## clean NiAl(110), surface Ni atom (bonded to 6 Al and 3 Ni, and to Cl of the adsorbate; 0.2 Å below the adsorbate-free surface's top heavy atom) beside reacted SOCl2 (split into OS (on Al and Ni) and 2 × Cl (on Al and Ni)), coverage 1.08 × 10¹⁴ cm⁻²
PBEsol ΔSCF on r2SCAN+rVV10 geometries results
remark: its lab check passed, but had no case like this; other products may be lower
E$_{B}$(Ni 2p3/2) (E$_{F}$ = 0, calibrated to one experimental line): 852.47 eV
Ni 2p3/2 binding energy shift relative to the substrate peak: -0.40 eV

## clean (010)-oriented NiSi surface (Pnma convention, b shorter than a and c), surface Ni atom (bonded to 5 Si, and to Ni of the adsorbate; 0.1 Å below the adsorbate-free surface's top heavy atom) beside reacted Ni(CO)4 (split into C3NiO3 (on Ni and Si) and CO (on Ni)), coverage 0.89 × 10¹⁴ cm⁻²
RPBE ΔSCF on r2SCAN+rVV10 geometries results
remark: its lab check passed, but had no case like this; the thin slab distorts; the surface is metastable, as it has a lower form; its calibration, in a metal, may not carry over; other products may be lower
E$_{B}$(Ni 2p3/2) (E$_{F}$ = 0, calibrated to one experimental line): 852.97 eV